First-principles data

rhombohedral Nb<sub>6</sub>Cu<sub>7</sub> (R-3m, No. 166) was studied in r2SCAN, where its volume equals 14.4 Å³ per atom.
The (1 0 0) face of tetragonal ScZrSe (P4/nmm, No. 129) (11.3 Å film) was studied in PBEsol, where its density of states within about 0.2 eV of the Fermi level equals 0.855 states/eV per atom.